Calculated properties

* gas-phase reaction InH2(NEtMe) → InH3 + MeN=CHMe: PBE0-D3(BJ) absolute value of the TS imaginary frequency 781 cm^-1, d(C-H) of the breaking bond in the transition state 1.657 Å, d(In-N) of the breaking bond in the transition state 2.275 Å, dTS(In-H), forming bond 1.900 Å
* gas-phase reaction WBr5 + H2 → WHBr4 + HBr: ωB97M-V (remark: spin-orbit coupling is treated only roughly) absolute value of the TS imaginary frequency 316 cm^-1, breaking H-H bond length in the transition state 0.991 Å, d(W-Br) of the breaking bond in the transition state 2.807 Å, dTS(Br-H), forming bond 1.678 Å, dTS(W-H), forming bond 1.788 Å